{"compound": "Ge3≡Ge• dangling bond near the GeO2/Ge(110) interface", "system": "at a depth of 0.9 Å in the Ge from interface 1", "method": "HISS", "remark": "one site in one model; one charge is only metastable; the same calculation in HSE06 failed its lab check on Si and SiC", "transition level above valence band of Ge (+1/0) [eV]": -0.15}